Within r²SCAN, a Bi-for-Te substitution in SrLaAgS₂Te (Cmcm, #63) (25% Bi) (remark: doubtful: the k-mesh, or the interpolation on it, may be too coarse) is found to have a total spin moment ms of the cell of 0.333 μB and a largest local magnetic moment (spin contribution) of 0.091 μB. A Bi-for-Mo substitution (site 4 of 4) in ordered MoS₁.₅Te₀.₅ (Pmm2, #25) (1 in 8) was studied in rVV10 (remark: doubtful), where its total spin moment ms of the cell equals 0.426 μB and its largest local magnetic moment (spin contribution) equals 0.077 μB. Within r²SCAN, a Se-for-Br substitution in Cs₂PtCl₂Br₂ (Pmm2, #25) (1 in 8) is found to have a total spin moment ms of the cell of 1 μB and a largest local magnetic moment (spin contribution) of 0.377 μB. Within LDA, a neutral N monovacancy (site 1 of 3) in SrCa₂WN₄ (Pmn2₁, #31) (32-atom cell) is found to have a total spin moment ms of the cell of 1 μB and a largest local magnetic moment (spin contribution) of 0.105 μB. Within r2SCAN+D3(BJ)-ATM, an Au-for-Hg substitution in montroydite (mercury oxide) (Pnma, #62) (1 in 16) is found to have a total spin moment ms of the cell of 1 μB and a largest local magnetic moment (spin contribution) of 0.368 μB. Ir substituting for Mg in post-perovskite MgGeO3 (Cmcm) (1 in 6) was studied in TASK, where its total spin moment ms of the cell equals 1 μB and its largest local magnetic moment (spin contribution) equals 0.779 μB. A Ga-for-Ge substitution in clinopyroxene cobalt metagermanate (1 in 8) was studied in GGA-PBEsol, where its total spin moment ms of the cell equals 25 μB and its largest local magnetic moment (spin contribution) equals 2.618 μB. A neutral Sc vacancy (9-fold site) in Sc2V2GeSi (P4mm) (24-atom cell) was studied in LDA (remark: doubtful), where its total spin moment ms of the cell equals 0.000 μB. Within RS-DDH, a Ga-for-Cd substitution (site 2 of 2) in AcCd₂BiO₆ (R3, #146) (1 in 6) (remark: doubtful) is found to have a total spin moment ms of the cell of 0.500 μB and a largest local magnetic moment (spin contribution) of 0.097 μB. Within LDA, an Ag-for-Zn substitution in ZnAl₂GeN₄ (I4̄2m, #121) (1 in 5) is found to have a total spin moment ms of the cell of 0.985 μB and a largest local magnetic moment (spin contribution) of 0.235 μB. A neutral La vacancy in LaCuO3 (P21/c) (40-atom cell) was studied in r2SCAN+D4, where its total spin moment ms of the cell equals 3 μB and its largest local magnetic moment (spin contribution) equals 0.546 μB. A Sn-for-Nb substitution (6-fold site) in Ba₂Nb₂O₇ (Cmc2₁, #36) (1 in 8) was studied in GGA-PBEsol (remark: doubtful: it relaxed to a cell whose proportions differ from the given one's by over 8%), where its total spin moment ms of the cell equals 1 μB and its largest local magnetic moment (spin contribution) equals 0.400 μB. Ru substituting for Co (site 4 of 4) in IrCo (R3m) (6.25% Ru) was studied in r2SCAN+rVV10 (remark: not the ground state; doubtful: differences from other cells or methods may come from unequal k-meshes, smearings or other settings), where its total spin moment ms of the cell equals 33.25 μB. Au substituting for Co in CoPd2Al3 (P4/mmm) (1 in 4) was studied in GGA-PBEsol (remark: doubtful), where its total spin moment ms of the cell equals 1.345 μB. A Rh-for-Be substitution in zinc-blende beryllium selenide (1 in 27) was studied in LDA (remark: doubtful: the moment doesn't fit the electron count, so bands are partly filled on this k-mesh), where its total spin moment ms of the cell equals 1.815 μB and its largest local magnetic moment (spin contribution) equals 0.944 μB. A N-for-O substitution (5-fold site) in Na₂BaMgP₂O₈ (P3̄, #147) (1 in 24) was studied in TM, where its total spin moment ms of the cell equals 1 μB and its largest local magnetic moment (spin contribution) equals 0.521 μB. Within r²SCAN, an As-for-Se substitution in ordered CaSe₀.₅Te₀.₅ (P4/mmm, #123) (25% As) is found to have a total spin moment ms of the cell of 0.953 μB. Within PBEsol+SOC, a Rh-for-Mg substitution in orthorhombic magnesium silicon nitride (1 in 8) is found to have a total spin moment ms of the cell of 0.999 μB, a largest local magnetic moment (spin contribution) of 0.613 μB and a maximum absolute m_orb over all atomic sites of 0.209 μB. Within optPBE-vdW, a Pb-for-Bi substitution in YBiO₃ (C2/c, #15) (1 in 8) is found to have a total spin moment ms of the cell of 1 μB and a largest local magnetic moment (spin contribution) of 0.197 μB. A neutral O monovacancy (next to 4 La) in La₆IrO₁₂ (R3̄, #148) (38-atom cell) was studied in GGA-PBEsol, where its total spin moment ms of the cell equals 4 μB and its largest local magnetic moment (spin contribution) equals 0.972 μB. Within GGA-PBEsol, a neutral Sc monovacancy (site 1 of 4) in ordered Sc₀.₆₂₅Al₀.₃₇₅N (P4mm, #99) (32-atom cell) (remark: doubtful) is found to have a total spin moment ms of the cell of 0.317 μB and a largest local magnetic moment (spin contribution) of 0.050 μB. Ti substituting for Y (site 2 of 2) in Y2ZnO4 (C2/m) (1 in 8) was studied in GGA-PBEsol, where its total spin moment ms of the cell equals 1 μB and its largest local magnetic moment (spin contribution) equals 0.064 μB. Within AM05, a Hf-for-Ru substitution in RuAl₂ (I4/mmm, #139) (1 in 9) is found to have a total spin moment ms of the cell of 0.001 μB and a largest local magnetic moment (spin contribution) of 0.000 μB. A neutral V interstitial in SrVZnF6 (P312) (27-atom cell) was studied in GGA-PBEsol, where its total spin moment ms of the cell equals 12 μB and its largest local magnetic moment (spin contribution) equals 2.315 μB. A Cd-for-In substitution in HInO₂ (P2₁3, #198) (1 in 8) was studied in r²SCAN, where its total spin moment ms of the cell equals 1 μB and its largest local magnetic moment (spin contribution) equals 0.139 μB. Within GGA-PBEsol, Zn substituting for Si (next to 6 Ca and 3 Sr) in SrCaSi (P31m) (1 in 9) (remark: doubtful: the moment doesn't fit the electron count, so bands are partly filled on this k-mesh) is found to have a total spin moment ms of the cell of 1.898 μB and a largest local magnetic moment (spin contribution) of 0.150 μB. Within GGA-PBEsol, a Cr-for-Mn substitution in RaMn₂O₃ (C2/m, #12) (1 in 12) is found to have a total spin moment ms of the cell of 1 μB and a largest local magnetic moment (spin contribution) of 3.865 μB. Neutral P on the Ga site (site 1 of 2) in InGa₂AlP₄ (Amm2, #38) (32-atom cell) was studied in EV93 (remark: doubtful), where its total spin moment ms of the cell equals 0.222 μB and its largest local magnetic moment (spin contribution) equals 0.052 μB. A Sb-for-Ni substitution in nickel(II) dicyanamide (P4₂/mnm, #136) (1 in 4) was studied in r²SCAN, where its total spin moment ms of the cell equals 5 μB and its largest local magnetic moment (spin contribution) equals 1.647 μB. Within LDA, a neutral Y monovacancy in YSc₄AlN₆ (Pmm2, #25) (48-atom cell) (remark: doubtful) is found to have a total spin moment ms of the cell of 0.003 μB and a largest local magnetic moment (spin contribution) of 0.001 μB. Within HSE06, a Si-for-Al substitution (site 1 of 4) in NiCu₅Al₄ (P3m1, #156) (25% Si) (remark: doubtful) is found to have a total spin moment ms of the cell of 1.228 μB and a largest local magnetic moment (spin contribution) of 1.216 μB. A Pt-for-Sn substitution in NiSnF₆ (R3̄, #148) (1 in 4) was studied in GGA-PBEsol, where its total spin moment ms of the cell equals 8 μB and its largest local magnetic moment (spin contribution) equals 1.688 μB.